Calculated properties

| Crystal | Symmetry | Case | Functional | Remark | Surface energy [J/m2] | lab value |
|---|---|---|---|---|---|---|
| IrRu (11-20) surface | R-3m, #166 | 8.1 Å film | DFT (r2SCAN) | - | 3.2 | - |
| CGeSiSn (11-20) surface | R3m, #160 | 7.4 Å film | optB86b-vdW | doubtful: it includes the strain energy of another functional's geometry | 1.3 | - |
| LaO3Y (11-20) surface | P3m1, #156 | 5.7 Å film | MACE-MPA-0 (machine-learned potential) | - | 1.2 | - |
| sphalerite SeZn (110) surface | - | 10.0 Å film | DFT-PBE | - | 0.4 | surface energy 0.6 J/m² ((110) face, fracture energy, fracture experiments) |